DFT results

1. reaction of ScCl3 with SiH2Cl2 to form Sc(SiHCl2)Cl2 and HCl in the gas phase: ωB97X-D3(BJ) entropy of reaction at 298 K and 1 bar -3.6 J/(mol K), zero-point energy correction to the reaction enthalpy -6.9 kJ mol⁻¹
2. gas-phase reaction Si(CH3)3(N(CH3)2) + Si(NH2)(OSiH3)3 → Si(CH3)3(NH2) + Si(OSiH3)3(N(CH3)2), second reactant: a molecular model of an amino group on oxide; surface modeled: silicon oxynitride: ωB97X-D3(BJ) entropy of reaction at 298 K and 1 bar -1.1 J/(mol K), zero-point energy correction to the reaction enthalpy 0.0 kJ mol⁻¹
3. exchange reaction MoI4(g) + SiH2Cl2(g) → MoClI3(g) + SiH2ClI(g): ωB97X-D3(BJ) entropy of reaction at 298 K and 1 bar 24.1 J/(mol K), zero-point energy correction to the reaction enthalpy -0.7 kJ mol⁻¹
4. the gas-phase ligand exchange Cu(Me-amd) + Al(CH3)3 → Cu(CH3) + Al(Me-amd)(CH3)2, Me-amd: N,N'-dimethylacetamidinate: ωB97X-D3(BJ) entropy of reaction at 298 K and 1 bar -23.2 J/(mol K), zero-point energy correction to the reaction enthalpy 4.3 kJ mol⁻¹
5. the gas-phase reaction Hf(CH3O)3Cp + SiH(NH2)3 → HfH(CH3O)3 + Si(NH2)3(cyclo[CHCHCHCHCH]), second reactant: a molecular model of a hydride on nitride; surface modeled: silicon nitride: ωB97X-D3(BJ) entropy of reaction at 298 K and 1 bar 15.9 J/(mol K), zero-point energy correction to the reaction enthalpy -7.4 kJ mol⁻¹
6. the gas-phase oxidative addition RhCp(CO) + SiH4 → RhH(SiH3)Cp(CO): ωB97X-D3(BJ) entropy of reaction at 298 K and 1 bar -149.2 J/(mol K), zero-point energy correction to the reaction enthalpy 11.9 kJ mol⁻¹
7. gas-phase ligand exchange Pt(MeCp)(CH3)3 + AlH3 → PtH(MeCp)(CH3)2 + AlH2(CH3): ωB97X-D3(BJ) entropy of reaction at 298 K and 1 bar 26.7 J/(mol K), zero-point energy correction to the reaction enthalpy 3.2 kJ mol⁻¹
8. Co(tmeda)Cl2 + AlH3 → CoH(tmeda)Cl + AlH2Cl ligand-transfer reaction in the gas phase, tmeda: tetramethylethylenediamine: ωB97X-D3(BJ) entropy of reaction at 298 K and 1 bar 24.6 J/(mol K), zero-point energy correction to the reaction enthalpy 0.5 kJ mol⁻¹
9. the gas-phase protolysis Rh(acac)(cod) + HCl → Rh(cod)Cl + Hacac, Hacac: acetylacetone (enol), acac: acetylacetonate, cod: 1,5-cyclooctadiene: ωB97X-D3(BJ) entropy of reaction at 298 K and 1 bar 56.7 J/(mol K), zero-point energy correction to the reaction enthalpy 10.0 kJ mol⁻¹
10. exchange reaction Ga(CH3)3(g) + Zn(C2H5)2(g) → Ga(C2H5)(CH3)2(g) + Zn(C2H5)(CH3)(g): ωB97X-D3(BJ) entropy of reaction at 298 K and 1 bar 13.7 J/(mol K), zero-point energy correction to the reaction enthalpy -0.4 kJ mol⁻¹
11. gas-phase reaction Al(CH3CH(CH3)O)(CH3)2 + Si(OH)(NH2)3 → Al(OSi(NH2)3)(CH3)2 + CH3CH(CH3)OH, second reactant: a molecular model of a silanol on nitride; surface modeled: silicon nitride: ωB97X-D3(BJ) (remark: the new group bends back onto the metal, which a surface may not allow) entropy of reaction at 298 K and 1 bar -30.1 J/(mol K), zero-point energy correction to the reaction enthalpy 4.9 kJ mol⁻¹
12. gas-phase reaction HfCpCl3 + SiF(OSiH3)3 → HfCl3F + Si(OSiH3)3(cyclo[CHCHCHCHCH]), second reactant: a molecular model of a fluoride; surface modeled: silica: ωB97X-D3(BJ) entropy of reaction at 298 K and 1 bar -3.1 J/(mol K), zero-point energy correction to the reaction enthalpy -4.2 kJ mol⁻¹
13. gas-phase reaction HfCp2Cl2 + Si(NH2)3 → HfCp2Cl + SiCl(NH2)3, second reactant: a molecular model of a K centre, which is a threefold Si with an unpaired electron; surface modeled: silicon nitride: ωB97X-D3(BJ) entropy of reaction at 298 K and 1 bar 4.7 J/(mol K), zero-point energy correction to the reaction enthalpy 1.9 kJ mol⁻¹
14. reaction of TiI4 with CH3OH to form Ti(CH3O)I3 and HI in the gas phase: ωB97X-D3(BJ) entropy of reaction at 298 K and 1 bar 10.5 J/(mol K), zero-point energy correction to the reaction enthalpy -12.7 kJ mol⁻¹
15. the gas-phase reaction Ru(C2H5)Cp(CO) + SiF(OH)(OSiH3)2 → RuH(OSiF(OSiH3)2)(C2H5)Cp(CO), second reactant: a molecular model of a silanol beside a fluoride; surface modeled: silica: ωB97X-D3(BJ) (remark: a species has a lower, rearranged form) entropy of reaction at 298 K and 1 bar -208.5 J/(mol K), zero-point energy correction to the reaction enthalpy 5.6 kJ mol⁻¹
16. gas-phase ligand exchange Pt(MeCp)(CH3)3 + AlI3 → Pt(MeCp)(CH3)2I + Al(CH3)I2: ωB97X-D3(BJ) entropy of reaction at 298 K and 1 bar 11.1 J/(mol K), zero-point energy correction to the reaction enthalpy -1.6 kJ mol⁻¹